cubic YTlFr2Br6 [Fm-3m] was studied in r2SCAN+rVV10, where its electron density of states mass equals 2.0 m_e, its effective density of conduction states at 300 K equals 7.2e+19 per cm³, its distance to the next conduction band equals 0.17 eV, its hole mass equals 0.65 m_e, its hole density of states mass equals 1.5 m_e and its effective density of valence states at 300 K equals 4.7e+19 per cm³.
Within HSE06, monoclinic Rb2Sb2OF10 [P21/c] is found to have a calculated least direct gap of 6.28 eV, a calculated band gap with spin-orbit coupling of 6.28 eV and a calculated least direct gap with spin-orbit coupling of 6.28 eV.
monoclinic BiAgNaRb [P21/m] was studied in r2SCAN+rVV10, where its hole mass (at 4° from a) equals 0.98 m_e, its hole mass (at 4° from the normal to the ab plane) equals 1.8 m_e and its hole mass (along b) equals 2.2 m_e.
Within r2SCAN + spin-orbit coupling, tetragonal BiCa2Rb2As [P4mm] is found to have a valence spin splitting of 0.00 meV, a conduction spin splitting of 0.00 meV and a conduction spin splitting coefficient α of 0.18 eV Å.
monoclinic BiRbSiS4 [P21/c] was studied in r2SCAN+rVV10, where its mean Bader charge (Rb) equals 0.84 e, its mean Bader charge (Bi) equals 1.44 e, its mean Bader charge (Si) equals 2.70 e and its mean Bader charge (S) equals -1.25 e.
monoclinic BaB2O5H2 [P2/c] was studied in r2SCAN, where its distance to the next valence band equals 0.00 eV.
cubic RuCoMnGe [F-43m] was studied in r2SCAN, where its interband ε2 (3 eV) equals 25 and its interband ε2 (5 eV) equals 9.6.
orthorhombic IrRhNiNb [Pmmm] was studied in r2SCAN, where its mean Bader charge (Nb) equals 1.52 e, its mean Bader charge (Ni) equals -0.06 e, its mean Bader charge (Rh) equals -0.54 e and its mean Bader charge (Ir) equals -0.92 e.
Within r2SCAN+rVV10, monoclinic UEr2Sr3As6 [C2/m] is found to have a distance to the next valence band of 0.01 eV.
Within r2SCAN + spin-orbit coupling, trigonal Na6OTe2 [P-3m1] is found to have a valence spin splitting of 0.00 meV, a valence spin splitting coefficient α of 0.00 eV Å, a conduction spin splitting of 0.00 meV and a conduction spin splitting coefficient α of 0.00 eV Å.
Within r2SCAN, tetragonal WTa4GeB2 [I4/mcm] is found to have an electrons per atom (filled shells, Ta 5d) of 4.0, a band centre from the Fermi level (filled shells, Ta 5d) of -3.06 eV, an electrons per atom (filled shells, W 5d) of 4.9, a band centre from the Fermi level (filled shells, W 5d) of -3.33 eV, an electrons per atom (filled shells, Ge 4s) of 1.2 and a band centre from the Fermi level (filled shells, Ge 4s) of -10.41 eV.
monoclinic PuCdF5 [C2/c] was studied in r2SCAN+U, where its magnetisation equals 0.46 T.
Within r2SCAN, orthorhombic AgCaSr2 [Cmcm] is found to have a density of 3.36 g/cm³.
Within r2SCAN, orthorhombic ZnCo6Hf5 [Immm] is found to have a magnetic moment of 0.35 μB/atom.
Within r2SCAN, tetragonal PdLa2BaO5 [P4/mbm] is found to have a field gradient Vzz (Ba) of -5.52 ×10²¹ V/m², a field gradient's asymmetry (Ba) of 0.00, a quadrupole coupling size (Ba) of 31.5 MHz, a highest NQR line (Ba) of 15.8 MHz, a field gradient Vzz (La) of 8.55 ×10²¹ V/m² and a field gradient's asymmetry (La) of 0.44.
Within r2SCAN, Mg2Ir2Al [P4/mbm] is found to have an absorption of a small sphere in water (400 to 700 nm) of 16 μm²/μm³ and an absorption of a small sphere in water (700 to 1350 nm) of 4.2 μm²/μm³.